Computed values

crystal, symmetry, functional, ΔH_f [eV atom⁻¹]
trigonal Cr2AsTe6, P-31m, r2SCAN+rVV10, -0.23
tetragonal VCr2Ni9, P4/mmm, r2SCAN, -0.06
tetragonal Rb2PaI2Cl4, I4/mmm, r2SCAN+rVV10, -2.04
hexagonal Ti6In2S, P-62m, r2SCAN, -0.53
rhombohedral CoHPO4·H2O, R-3, r2SCAN+U, -1.68
tetragonal HfMn2Pt9, P4/mmm, r2SCAN, -0.73
monoclinic RbAgInF6, C2, r2SCAN, -2.35
hexagonal ScHSe, P-6m2, r2SCAN, -1.41
Sr3Ni2Zn2P4, P-3m1, r2SCAN, -0.89
tetragonal V3Mn2Ni, P4/mmm, r2SCAN, -0.13
La3Pt5Si, Imma, r2SCAN, -1.20
orthorhombic SrNi2AsN, Cmcm, r2SCAN, -0.52